r2SCAN+D3(BJ)-ATM run on Ca₂LaNbO₆ in C2/m finished: formation energy = -3.29 eV/atom
DFT-r2SCAN run on LaSiAl₃ in I4mm finished: formation energy = -0.40 eV/atom
DFT-PBEsol run on Ca₆SeS₅ in C2/m finished: formation energy = -2.19 eV/atom
rVV10 run on SnTiPtSe₆ in R3 finished: formation energy = -0.52 eV/atom
r2SCAN+D3(BJ)-ATM run on CaAg₂GeSi in I4mm finished: formation energy = -0.32 eV/atom
DFT-PBEsol run on Sc₂InAlN₄ in Cmmm finished: formation energy = -1.24 eV/atom
DFT-PBEsol run on Ta8Co3C in P422 finished: formation energy = -0.20 eV/atom
r2SCAN+D3(BJ) run on In₂SbP in P4̄m2 finished: formation energy = -0.23 eV/atom